Crystal & System & Method & Remark & Mean length of the stretching bonds [Å] & Cartesian force constant between the bond's two atoms (along the bond) [eV/Å²] \\
\hline
otherwise pristine 2×1-reconstructed silicon (001) surface & band of the Si-Si stretch of Si bonded to two Si (mixed with the motion of the slab's own bonds; one mode per cell) at the reacting site after the step SiH2* → Si* + H2(g) (bridging the two atoms of one dimer (Si and Si)), computational cell 2.4 nm² in area & r²SCAN+rVV10 & the product may have lower forms & 2.292 & 9.0 \\